IGZO (P2/m), Zn-site vacancy (V_Zn), Ga and Zn ordered in rows, charge +1, spin 1/2, about C1 symmetry, nucleus: In with 6 O at 2.09 to 2.37 Å, 2.37 Å from the atom with the most spin; r²SCAN on HSE06 geometries (remark: the state is in doubt; the isotropic part lacks core polarization); isotropic hyperfine coupling constant a_iso for ¹¹⁵In: -64.6 MHz; b(¹¹⁵In) (A∥ = a + 2b): 6.59 MHz
bixbyite indium(III) oxide, substitutional Cr on the In site (Cr_In), charge 0, spin 3/2, on the In site with 6 O at a mean 2.18 Å, about S6 symmetry, nucleus: In with 6 O at 2.13 to 2.24 Å, 3.81 Å from the atom with the most spin, mean of 6 alike; r²SCAN on HSE06 geometries (remark: the isotropic part lacks core polarization); isotropic hyperfine coupling constant a_iso for ¹¹⁵In: 13.6 MHz; b(¹¹⁵In) (A∥ = a + 2b): 0.49 MHz